First-principles data

At the HSE06 level, Ti$_6$In$_2$O (titanium indium oxide) [Fm-3m] (remark: doubtful: it includes the strain energy of another functional's geometry) shows an energy of formation of -0.77 eV/atom.

According to TM, MgScZr2 [Pmm2] (remark: doubtful: it includes the strain energy of another functional's geometry) has an energy of formation of 0.03 eV/atom.

According to SevenNet-0 (machine-learned potential), the Ru-Co-Ni-Al compound Ru$_2$CoNi$_2$Al$_3$ [R3m] has an energy of formation of -0.49 eV/atom.

According to LDA, Mg3In2Ga [Cmmm] (remark: doubtful: it includes the strain energy of another functional's geometry) has an energy of formation of -0.09 eV/atom.

At the r2SCAN+D3(BJ) level, Al2Ga3P2As3 [Cm] (remark: doubtful: it includes the strain energy of another functional's geometry) shows an energy of formation of -0.54 eV/atom.

According to PBEsol, Br$_4$Cs$_2$I$_2$U [I4/mmm] has an energy of formation of -1.59 eV/atom.

At the HSE06+D3(BJ) level, YInSe$_3$ (yttrium indium selenide) [P3m1] (remark: doubtful: it includes the strain energy of another functional's geometry) shows an energy of formation of -1.38 eV/atom.

According to WC, the Ti-Au-Zn compound TiAu$_3$Zn$_2$ [P4/mmm] (remark: doubtful: it includes the strain energy of another functional's geometry) has an energy of formation of -0.34 eV/atom.

At the PET-OMat-S (machine-learned potential) level, MnNiZn6 [P4/mmm] shows an energy of formation of -0.10 eV/atom.

According to WC, NaBa3N [P63/mmc] (remark: doubtful: it includes the strain energy of another functional's geometry) has an energy of formation of -0.36 eV/atom.

According to PET-OMat-S (machine-learned potential), Hf5S7Se3 [Cm] (remark: doubtful: it includes the strain energy of another functional's geometry) has an energy of formation of -1.51 eV/atom.

According to PBEsol, the La-Pd-Rh-Hg compound LaPd$_2$Rh$_2$Hg [Imm2] has an energy of formation of -0.42 eV/atom.